First-principles data

compound	space group	method	result
monoclinic TcTl2Br4Cl2	No. 12	r²SCAN+rVV10 shifted to the HSE06 gap	refractive index n (λ → ∞) 2.29; optical dielectric constant 5.25; RI at 589 nm 2.48; zero-frequency electronic birefringence Δn(0) 0.064; birefringence value (Δn) at λ = 589 nm 0.097; direct absorption edge (α = 1 μm⁻¹) 2.61 eV
hexagonal intermetallic SrMgSn	No. 189	DFT (r2SCAN)	⟨q_Bader⟩(Sr) 1.32 e; ⟨q_Bader⟩(Mg) 1.32 e; ⟨q_Bader⟩(Sn) -2.64 e
orthorhombic intermetallic SrMg5Ni2	No. 71	DFT (r2SCAN)	perceptual lightness L* 85; CIELAB a* -1; CIELAB b* (+ yellow, − blue) -4; colour coordinate C* (CIELAB) 4
Ac2CoSi3	Fmmm	DFT (r2SCAN)	number of electrons in occupied 6d states per Ac atom 2.2; occupied Ac 6d band center relative to the Fermi level -2.72 eV; number of electrons in occupied 5f states per Ac atom 0.4; occupied Ac 5f band center relative to the Fermi level -2.98 eV; number of electrons in occupied 3d states per Co atom 7.8; occupied Co 3d band center relative to the Fermi level -1.88 eV